Simulation summary

We ran PBEsol on r2SCAN geometries on Rb interstitial in a-InGaZnO₄ (charge +1, mean over cells) (remark: not checked against measurements; a learned potential made the glass; a lower path may be missing) and found that its Em for migration 10 Å away from the lowest-energy site is 3.43 eV.
We ran r2SCAN+rVV10 on r2SCAN geometries on an extra barium atom in CH₂-bridged organosilicate glass (SiCOH) with a CH₂ bridge fraction of 0.25 (charge +2, mean over cells) (remark: not checked against measurements; the glass is a bond-switching model) and found that its Em for migration 10 Å away from the lowest-energy site is 1.62 eV.